| Crystal | Theory | Remark | Result |
|---|---|---|---|
| a-SiAlCaON (31.3 at.% Si, 7.9 at.% Al, 2.5 at.% Ca, 20.4 at.% O and 37.8 at.% N) | r²SCAN+rVV10 | a learned potential made the glass | density 2.957 g/cm³; Young's modulus 185 GPa; mean coordination of the cations 4.21; mean bond length 1.814 Å; formation energy -1.74 eV/atom |
| amorphous Sb20Si17As11Se52 | a learned potential | - | density 4.169 g/cm³; number density 32.01 atoms/nm³; mean coordination 2.706 |
| amorphous Fe-Co-Zr alloy (43 at.% Co and 10 at.% Zr, balance Fe) | r2SCAN meta-GGA | a learned potential made the glass | density 8.020 g/cm³; mean coordination 12.7; mean bond length 2.622 Å; formation energy 0.00914 eV/atom |
| amorphous Si62Zn27P11 oxide | r²SCAN+rVV10 | a learned potential made the glass | density 2.829 g/cm³; Young's modulus 58.4 GPa; mean coordination of the cations 3.98; mean bond length 1.704 Å; formation energy -2.60 eV/atom |
| amorphous In65Sn15Al13Ga7 oxide | r²SCAN+rVV10 | a learned potential made the glass | density 6.296 g/cm³; Young's modulus 111 GPa; mean coordination of the cations 5.42; mean bond length 2.083 Å; formation energy -1.97 eV/atom |
| amorphous Al54Hf46 oxynitride with 17% N | r²SCAN+rVV10 | a learned potential made the glass | density 6.597 g/cm³; Young's modulus 160 GPa; mean coordination of the cations 5.19; mean bond length 1.979 Å; formation energy -3.09 eV/atom |
| a-LaZrAlON (32.7 at.% La, 8.3 at.% Zr, 2.6 at.% Al, 30.5 at.% O and 26 at.% N) | r²SCAN+rVV10 | a learned potential made the glass | density 5.917 g/cm³; Young's modulus 80.4 GPa; mean coordination of the cations 5.63; mean bond length 2.402 Å; formation energy -2.61 eV/atom |
| a-Se-Ge-Te (39 at.% Ge and 21 at.% Te, balance Se) | r²SCAN+rVV10 | a learned potential made the glass | density 4.763 g/cm³; Young's modulus 20.7 GPa; mean coordination 2.77; mean bond length 2.483 Å; formation energy -0.100 eV/atom |